Calculated properties

Calculations on Mg(i) in CuAu-ordered GaAlAs2 (chemically ordered alloy) with r2SCAN yield a Bader charge of the Mg atom in charge state +2 of 1.64 e.
With r2SCAN+rVV10, we obtain for a top Mg atom (originally bonded to 5 F) carrying 1 Cl (the surface has 1 F fewer) on MgF2(110) (simulation cell with a 1.58 nm² cross-section parallel to the surface) (remark: a state may be metastable) a net Bader charge on the Mg atom of 1.78 e, a Mg atom outward displacement of 0.03 Å, a shortest Mg–surface bond length of 1.91 Å and a no. of Mg-surface bonds left of 4.
Calculations on Mg(B) in zinc blende BP in F-43m with r2SCAN (remark: this charge state isn't settled) yield a Bader charge of the Mg atom in charge state +1 of 1.58 e.
Calculations on Mg(Y) in YAG (Y3Al5O12) with r2SCAN yield a Bader charge of the Mg atom in charge state +1 of 1.78 e and a Bader charge of the Mg atom in charge state -1 of 1.78 e.
Calculations on Mg(Zn) in ZnO with r2SCAN yield a Bader charge of the Mg atom in charge state 0 of 1.74 e.
With r2SCAN+rVV10, we obtain for a top Mg atom (originally bonded to 5 O) carrying 1 acnac (the surface has 1 H on its O atoms; acnac = 4-iminopent-2-en-2-olate) on clean MgO(100) surface (simulation cell with a 1.41 nm² cross-section parallel to the surface) a net Bader charge on the Mg atom of 1.75 e, a total Bader charge on the ligands of -0.90 e, a Mg atom outward displacement of 0.18 Å, a shortest Mg–surface bond length of 2.04 Å and a no. of Mg-surface bonds left of 5.
With r2SCAN, we obtain for Mg on Be's site in wurtzite BeO in P63mc (remark: may be far off, from a poor partition) a Bader charge of the Mg atom in charge state 0 of 1.73 e and a Bader charge of the Mg atom in charge state -2 of 1.71 e.
Calculations on Mg(As) in alpha-As2Te3 (4i lattice site, nearest-neighbour shell of 6 Te atoms, mean separation 2.88 Å) with r2SCAN+rVV10 yield a Bader charge of the Mg atom in charge state -1 of 1.62 e.
With r2SCAN, we obtain for Mg(i) in rutile SnO2 a Bader charge of the Mg atom in charge state +2 of 1.73 e.
With r2SCAN, we obtain for Mg(i) in rhombohedral AlF3 a Bader charge of the Mg atom in charge state +2 of 1.81 e.
With r2SCAN+rVV10, we obtain for Mg(Sn) in α-SnO in P4/nmm a Bader charge of the Mg atom in charge state 0 of 1.73 e.
Calculations on Mg on Zr's site in HfZrO4 in P21 (an ordered alloy) with r2SCAN yield a Bader charge of the Mg atom in charge state 0 of 1.77 e and a Bader charge of the Mg atom in charge state -2 of 1.78 e.
With r2SCAN, we obtain for Mg(i) in B-Ta2O5 a Bader charge of the Mg atom in charge state +2 of 1.75 e.
With HSE06, we obtain for Mg substitutional at the Mo site of freestanding single-layer 2H-MoTe2 (remark: such sites, shapes and spins missed their lab check) a Bader net charge on magnesium in charge state -1 of 1.62 e, a minimum Mg–Te distance for defect charge -2 of 2.84 Å and a Bader net charge on magnesium in charge state -2 of 1.62 e.
Calculations on Mg(i) in rhombohedral YOF with r2SCAN (remark: this charge state isn't settled; may be far off, from a poor partition) yield a Bader charge of the Mg atom in charge state +2 of 1.76 e and a Bader charge of the Mg atom in charge state 0 of 1.76 e.
Calculations on Mg(Li) in ferroelectric LiTaO3 in R3c with r2SCAN yield a Bader charge of the Mg atom in charge state +1 of 1.76 e.
Calculations on Mg(Zn) in ZnTe with r2SCAN+rVV10 yield a Bader charge of the Mg atom in charge state 0 of 1.60 e.
With HSE06, we obtain for Mg on Mo's site in free-standing monolayer 2H-MoS2 (remark: such sites, shapes and spins missed their lab check) a Bader net charge on magnesium in charge state -1 of 1.68 e, a minimum Mg–S distance for defect charge -2 of 2.49 Å and a Bader net charge on magnesium in charge state -2 of 1.68 e.
Calculations on Mg(Cd) in zinc blende CdS with r2SCAN yield a Bader charge of the Mg atom in charge state 0 of 1.68 e.
Calculations on Mg(Nb) in trigonal LiNbO3 with r2SCAN (remark: this charge state isn't settled) yield a Bader charge of the Mg atom in charge state +3 of 1.75 e.
With r2SCAN, we obtain for Mg on Zr's site in ZrSiO4 in I41/amd a Bader charge of the Mg atom in charge state 0 of 1.79 e and a Bader charge of the Mg atom in charge state -2 of 1.80 e.
With r2SCAN+rVV10, we obtain for Mg(W) in tungstenite (WS2) in P6_3/mmc a Bader charge of the Mg atom in charge state 0 of 1.69 e.
Calculations on a top Mg atom (originally bonded to 5 Cl) carrying 2 THF on MgCl2(10-14) (simulation cell with a 1.56 nm² cross-section parallel to the surface) with r2SCAN+rVV10 (remark: a state may be metastable) yield a net Bader charge on the Mg atom of 1.76 e, a total Bader charge on the ligands of -0.02 e, a Mg atom outward displacement of 0.98 Å, a shortest Mg–surface bond length of 2.43 Å and a no. of Mg-surface bonds left of 3.
With r2SCAN, we obtain for Mg(Hf) in monoclinic HfO2 in P2_1/c (remark: this charge state isn't settled) a Bader charge of the Mg atom in charge state +1 of 1.77 e.